1. orthorhombic FeMn$_{3}$Co$_{2}$Pt$_{4}$ (Amm2): PET-OMat-S (machine-learned potential) (remark: not the ground state) shear modulus (Hill average) 30.34 GPa, Young's modulus (Hill average) 85.44 GPa, highest zone-centre vibration of the computed cell 270.2 cm⁻¹, energy of mixing from FeCo5Pt4 and FeMn5Pt4 in the Amm2 structure -23.44 meV/atom, Poisson's ratio (Hill average) 0.408, longitudinal speed of sound in a polycrystal 3.830 km/s
2. tetragonal Nb$_{3}$Ru$_{4}$Al (P4/mmm): PET-MAD-S 1.6 (machine-learned potential) shear modulus (Hill average) 72.84 GPa, Young's modulus (Hill average) 193.6 GPa, elastic constant C11 284.5 GPa, elastic constant C12 144.1 GPa, elastic constant C13 136.0 GPa, elastic constant C33 292.3 GPa
3. rhombohedral NaIn$_{2}$BiI$_{6}$ (R3): PBEsol shear modulus (Hill average) 2.50 GPa, Young's modulus (Hill average) 7.07 GPa, elastic constant C11 19.47 GPa, elastic constant C12 16.13 GPa
4. Zn2TeSe (Pmc21): Stillinger-Weber (force field) shear modulus (Hill average) 31.76 GPa, Young's modulus (Hill average) 83.40 GPa, highest zone-centre vibration of the computed cell 317.3 cm⁻¹, Poisson's ratio (Hill average) 0.313, longitudinal speed of sound in a polycrystal 4.620 km/s, transverse speed of sound in a polycrystal 2.410 km/s
5. monoclinic Ag$_{3}$TeS$_{3}$ (P2$_{1}$/m): PET-OMat-S (machine-learned potential) shear modulus (Hill average) 6.89 GPa, Young's modulus (Hill average) 19.15 GPa, Poisson's ratio (Hill average) 0.391, longitudinal speed of sound in a polycrystal 2.654 km/s, transverse speed of sound in a polycrystal 1.125 km/s, elastic Debye temperature 131.5 K
6. tetragonal Ba$_{8}$LaYO$_{10}$ (P4): SevenNet-0 (machine-learned potential) shear modulus (Hill average) 27.40 GPa, Young's modulus (Hill average) 71.25 GPa, highest zone-centre vibration of the computed cell 407.2 cm⁻¹, energy of mixing from Ba4LaO5 and Ba4YO5 in the I4 structure -0.056 meV/atom, Poisson's ratio (Hill average) 0.300, longitudinal speed of sound in a polycrystal 4.046 km/s
7. orthorhombic Ag$_{2}$In$_{4}$AsPTe$_{4}$ (C222): BEEF-vdW shear modulus (Hill average) 14.54 GPa, Young's modulus (Hill average) 38.63 GPa, highest zone-centre vibration of the computed cell 269.3 cm⁻¹, energy of mixing from AgIn2AsTe2 and AgIn2PTe2 in the I-4m2 structure 0.075 meV/atom, Poisson's ratio (Hill average) 0.329, longitudinal speed of sound in a polycrystal 3.264 km/s
8. Ru2Ir2Co (R3m): r2SCAN (remark: doubtful) shear modulus (Hill average) 184.3 GPa, Young's modulus (Hill average) 460.8 GPa, elastic constant C11 616.9 GPa, elastic constant C12 180.4 GPa, elastic constant C13 144.6 GPa, elastic constant C33 598.6 GPa
9. rhombohedral Sb$_{2}$ScAlO$_{6}$ (R3m): PBEsol shear modulus (Hill average) 40.00 GPa, Young's modulus (Hill average) 105.8 GPa, elastic constant C11 207.1 GPa, elastic constant C12 97.61 GPa, elastic constant C13 39.49 GPa, elastic constant C33 154.4 GPa
10. monoclinic RuZn$_{3}$Cd$_{3}$ (C2/m): PET-OMat-S (machine-learned potential) shear modulus (Hill average) 38.19 GPa, Young's modulus (Hill average) 100.0 GPa, highest zone-centre vibration of the computed cell 216.2 cm⁻¹, energy of mixing from RuZn6 and RuCd6 in the Fm-3m structure 70.02 meV/atom, Poisson's ratio (Hill average) 0.310, longitudinal speed of sound in a polycrystal 4.118 km/s
11. rhombohedral BaLaPSe (R3m): HSE06 shear modulus (Hill average) 32.65 GPa, Young's modulus (Hill average) 81.44 GPa, elastic constant C11 95.85 GPa, elastic constant C12 29.28 GPa, elastic constant C13 35.65 GPa, elastic constant C33 90.39 GPa
12. CaO2 (Immm): PBEsol shear modulus (Hill average) 41.92 GPa, Young's modulus (Hill average) 110.3 GPa, Poisson's ratio (Hill average) 0.315, longitudinal speed of sound in a polycrystal 6.974 km/s, transverse speed of sound in a polycrystal 3.623 km/s, elastic Debye temperature 520.3 K
13. BaHfSe3 (Cmcm): MACE-MPA-0 (machine-learned potential) shear modulus (Hill average) 21.28 GPa, Young's modulus (Hill average) 54.32 GPa, Poisson's ratio (Hill average) 0.276, longitudinal speed of sound in a polycrystal 3.357 km/s, transverse speed of sound in a polycrystal 1.867 km/s, elastic Debye temperature 199.1 K
14. rhombohedral Ta$_{3}$Mo$_{4}$ (R$\bar{3}$m): PET-OMat-S (machine-learned potential) shear modulus (Hill average) 85.41 GPa, Young's modulus (Hill average) 227.9 GPa, elastic constant C11 338.4 GPa, elastic constant C12 172.6 GPa, elastic constant C13 180.2 GPa, elastic constant C33 319.6 GPa
15. tetragonal BaZnAl$_{3}$ (I$\bar{4}$m2): MACE-MPA-0 (machine-learned potential) shear modulus (Hill average) 27.28 GPa, Young's modulus (Hill average) 69.10 GPa, elastic constant C11 87.64 GPa, elastic constant C12 16.79 GPa, elastic constant C13 39.21 GPa, elastic constant C33 79.99 GPa
16. cubic ordered CaSi$_{0.5}$Ge$_{0.5}$O$_{3}$ (Fm$\bar{3}$m): MACE-MPA-0 (machine-learned potential) shear modulus (Hill average) 137.9 GPa, Young's modulus (Hill average) 329.0 GPa, highest zone-centre vibration of the computed cell 861.7 cm⁻¹, Poisson's ratio (Hill average) 0.193, longitudinal speed of sound in a polycrystal 8.901 km/s, transverse speed of sound in a polycrystal 5.489 km/s
17. tetragonal V$_{5}$Pt$_{4}$Ni (P4/mmm): PET-OMat-S (machine-learned potential) shear modulus (Hill average) 120.1 GPa, Young's modulus (Hill average) 305.9 GPa, elastic constant C11 467.9 GPa, elastic constant C12 70.52 GPa, elastic constant C13 152.1 GPa, elastic constant C33 342.6 GPa
18. cubic ordered ZrAuAl$_{0.75}$Ga$_{0.25}$ (P$\bar{4}$3m): HSE06 shear modulus (Hill average) 61.63 GPa, Young's modulus (Hill average) 159.4 GPa, energy of mixing from ZrAuGa and ZrAuAl in the F-43m structure -0.233 meV/atom, Poisson's ratio (Hill average) 0.293, longitudinal speed of sound in a polycrystal 4.904 km/s, transverse speed of sound in a polycrystal 2.652 km/s
19. tetragonal Rb$_{3}$Cd$_{2}$Cl$_{7}$ (I4/mmm): PBEsol shear modulus (Hill average) 10.34 GPa, Young's modulus (Hill average) 27.32 GPa, elastic constant C11 49.82 GPa, elastic constant C12 12.23 GPa, elastic constant C13 15.19 GPa
20. orthorhombic NaCaClBr$_{2}$ (Cmcm): PET-OMat-S (machine-learned potential) shear modulus (Hill average) 6.07 GPa, Young's modulus (Hill average) 16.42 GPa, Poisson's ratio (Hill average) 0.353, longitudinal speed of sound in a polycrystal 3.001 km/s, transverse speed of sound in a polycrystal 1.430 km/s, elastic Debye temperature 156.0 K
21. In6N3PAs2 (P31m): SevenNet-l3i5 (machine-learned potential) shear modulus (Hill average) 22.22 GPa, Young's modulus (Hill average) 60.46 GPa, elastic constant C11 101.2 GPa, elastic constant C12 60.98 GPa, elastic constant C13 47.24 GPa, elastic constant C33 140.0 GPa
22. InGa2Al2As5 (Cm): PET-MAD-S 1.6 (machine-learned potential) shear modulus (Hill average) 37.40 GPa, Young's modulus (Hill average) 96.29 GPa, highest zone-centre vibration of the computed cell 234.3 cm⁻¹, Poisson's ratio (Hill average) 0.287, longitudinal speed of sound in a polycrystal 4.640 km/s, transverse speed of sound in a polycrystal 2.534 km/s
23. SrRuSi3 (I4mm): PET-OMAD-S (machine-learned potential) shear modulus (Hill average) 40.05 GPa, Young's modulus (Hill average) 106.1 GPa, elastic constant C11 128.5 GPa, elastic constant C12 80.41 GPa, elastic constant C13 82.59 GPa, elastic constant C33 167.6 GPa
24. monoclinic HfVSnS$_{6}$ (Cm): PET-OMat-S+D3(BJ) (machine-learned potential) shear modulus (Hill average) 26.38 GPa, Young's modulus (Hill average) 65.15 GPa, Poisson's ratio (Hill average) 0.235